First-principles data

## BN [F-43m], Zn on B's site, charge +1, spin 1, about C3v symmetry, nucleus: B with 4 N at 1.56 to 1.57 Å, 2.8 Å from the atom with the most spin, mean of 3 alike
r2SCAN on HSE06 geometries results
C$_Q$(¹¹B): -0.09 MHz
spin density integrated over the atom's Voronoi cell: -0.002 electrons